rev-vdW-DF2//r²SCAN+rVV10 gives the reaction O-InMe2* + H2O2 → O-InMe(OMe)* + H2O (oxidant's insertion; following O-H* + InMe3 → O-InMe2* + CH4; the grafted In is bonded to one O and one OH of the surface) on hydroxylated α-cristobalite SiO2(101) (single silanols, 4.9 OH/nm²) (simulation box cross-sectional area: 1.63 nm2) (remark: not checked against measurements; other bonds change too) a reaction energy with reactants and products at infinite separation of -2.64 eV, a reaction energy ΔE from non-interacting reactants to adsorbed products, desorption not included of -3.14 eV and a desorption energy of the gas-phase product of 0.50 eV.